First-principles data

Formula	System	Method	Remark	Formation energy in charge state -1, referenced to the H-passivated site [eV]
dangling bond on an In atom bonded to two P and one O, close to the interface of In-terminated InP(001) with HfO2	1.0 Å into the InP from interface 2, the lower cation-terminated (001) face of InP against HfO2, Fermi level at the VBM of InP, against H2 molecules	r2SCAN	one site in one model; the carrier is trapped on other atoms nearby; not checked against measurements	1.67